Computed values

transition-state theory on optB88-vdW//r2SCAN+rVV10 run on dried a-SiO2 with strained, exposed Si sites and 1.4 free OH/nm², PCl3 adsorbed, cell footprint 1.45 nm², gas pressure set to 10 Pa (remark: not checked against measurements; one patch of a glass that a learned potential made; the slab has a lower form) finished: log10 θeq of the intact molecule at 250 °C, neglecting reactions = -5.5
B2GP-PLYP-D3(BJ)//ωB97X-D3(BJ) run on gaseous C2H5F, name: fluoroethane finished: vertical ionization energy = 12.47 eV, adiabatic ionization energy = 11.36 eV
r2SCAN with half a core hole run on amorphous indium gallium zinc oxide with an atomic ratio of In:Ga:Zn = 5:1:3, O atom (neighbours Zn at 2.08 Å (which has 4 O), In at 2.14 Å (5 O), In at 2.15 Å (5 O), In at 2.28 Å (6 O); 2.69 Å from the defect) at an O vacancy (charge 0; the missing O was bonded to 2 In and 2 Zn; nearest metals In at 1.4 Å, Zn at 1.8 Å, Zn at 2.6 Å, In at 2.6 Å and Zn at 3.1 Å) (remark: such values missed their lab check; a learned potential made the glass) finished: O K-edge absorption onset shift relative to the same atom without the defect = -0.18 eV, O K-edge XANES centroid shift (same atom, with defect minus without) = -0.20 eV
DFT-PBEsol run on wurtzite Zn0.67Mg0.33O with 4.17% uncompensated vacancies on the oxygen sublattice, fully relaxed, single Zn32Mg16O46 SQS, single domain (remark: not checked against measurements) finished: elastic stiffness C11 = 189 GPa, elastic stiffness C12 = 106 GPa, elastic stiffness C13 = 92 GPa, elastic stiffness C33 = 170 GPa, elastic stiffness C44 = 42 GPa
ωB97M(2)//PBE0-D3(BJ) run on gas-phase reaction Mg(acac)2(PMe3) → Mg(acac)2 + PMe3, acac: acetylacetonato (remark: not checked against measurements) finished: BDE at 298 K = 36.9 kJ/mol
rev-vdW-DF2 run on Cu in place of one Si atom 2.1 Å below the Ru/Si-terminated CsCl-type RuSi(110) surface finished: Cu height above the topmost atoms of the clean surface = -2.15 angstrom, Cu displacement from the ideal lattice site = 0.05 angstrom, shortest Cu–Ru distance = 2.51 angstrom, shortest Cu–Si distance = 2.87 angstrom, q_Bader(Cu) = 0.16 e, maximum displacement of the host atoms = 0.10 angstrom
PBEsol ΔSCF on r2SCAN geometries run on 4H-SiC, C–P complex (C_i–P_C), 4H polytype, charge -1, on the C site with 4 Si at 1.88 to 1.90 Å, atom: C with 1 C at 1.47 Å and 3 Si at 1.70 to 1.93 Å, part of the defect (remark: such values missed their lab check; less sure, as charge may have moved towards the hole) finished: C 1s core-level binding energy shift relative to the average over C sites in the perfect crystal = -2.09 eV
LAK on r2SCAN geometries run on underdense amorphous InGaZnO4 of density 4.75 g/cm³, O atom (bonded to 2 In and 1 Zn; 3.95 Å from the defect) at interstitial H (charge -1; as a hydroxyl; nearest metals Ga at 2.4 Å, Zn at 2.7 Å, In at 2.7 Å, In at 2.9 Å and Ga at 2.9 Å) (remark: such values missed their lab check; a learned potential made the glass; it may ionize in a larger cell; metals trap two of the electrons, and in HSE06 such forms are almost never as stable as charge +1) finished: oxygen-17 quadrupolar coupling C_Q = 4.06 MHz
transition-state theory on optB88-vdW//r2SCAN+rVV10 run on bare C54-TiSi2(001), MoCl5 adsorbed on a full inhibitor layer of aniline (bound by aniline → C6H6N* + H*; 4.5 per nm²), less one molecule per cell,, 1.57 nm² cell, gas at 10 Pa (remark: not checked against measurements; the slab has a lower form; with estimated vibrations) finished: log10 θeq of the intact molecule at 400 °C, neglecting reactions = -0.1
DD-RSH-CAM run on body-centered tetragonal NbO2 (I41/a), Br on the O site (Br_O), 16f Wyckoff site, 3 Nb neighbours, mean distance 2.04 Å (remark: a lower state may be missing; this method missed its lab check on levels) finished: photoluminescence linewidth at 300 K for recombination of a valence-band hole with the defect in charge state 0 = 0.43 eV
rev-vdW-DF2 on r2SCAN+rVV10 geometries run on amorphous SiBCN with 8 at.% H (Si28B24N54C8H10 model), one HF molecule, most favorable site in one cell, center to nearest glass atom 1.91 Å before insertion, shortest contact after insertion 1.51 Å for H–N (remark: not checked against measurements; the glass is a bond-switching model; for the intact gas, which may also react with the glass) finished: energy of solution from the gas phase (negative if energetically favourable) = -0.70 eV
RPBE//r2SCAN+rVV10 run on fluorinated anatase TiO2(101) with an F coverage of 10.3 nm⁻², reaction TiCl* + 3 F* → Ti vacancy + TiF3Cl(g) at a top Ti atom (originally bonded to 4 O and 2 F), 1.16 nm² slab cell (remark: not checked against measurements) finished: desorption energy of the etching product = 1.11 eV
r2SCAN+rVV10 run on otherwise clean Si(001)-2×1, with one Ge atom just under the site, reaction BH2* → BH* + H* (decomposition of an adsorbed fragment; the group's H moves to a surface Si atom that is three or more bonds from its site, and its B atom bonds to a surface Si atom that is two bonds from its site) at the two atoms of one dimer (Si-BH2 and Si-H), 2.36 nm² cell (remark: this method missed its lab check on barriers; a spin crossing wasn't calculated; a structure isn't fully relaxed; the path was followed in a higher electronic state; the surface rearranged as it relaxed) finished: reaction barrier = 1.97 eV, activation energy for the back reaction = 2.59 eV
ωB97X-D3(BJ) run on gaseous SnCl3(OiPr)⁻, doublet, anion of: trichloro(isopropoxo)tin finished: maximum bond angle θ(Cl-Sn-O) = 99 degrees
DFT (r2SCAN) run on TaN (P-6m2), free-standing (11-20) nanofilm (thickness 1.17 nm), 8 ML thick (remark: magnetic here, unlike the bulk, perhaps spuriously; functionals differ widely on its moments; another spin state competes) finished: N(EF) = 0.254 states/(eV atom)
harmonic transition-state theory on r2SCAN+rVV10//rev-vdW-DF2 run on reaction Al(Me-amd)(CH3)* → Al(CH3)* + Me-amd* on Ru(0001), Me-amd: N,N'-dimethylacetamidinate (remark: the same calculation in rev-vdW-DF2 missed its lab check on barriers) finished: log10(kf/s⁻¹) at 200 °C = 8.8, log10(kf/s⁻¹) at 300 °C = 9.7, log10(kf/s⁻¹) at 400 °C = 10.3, log10(k_rev/s⁻¹) at 300 °C, per site at unit coverages = 8.6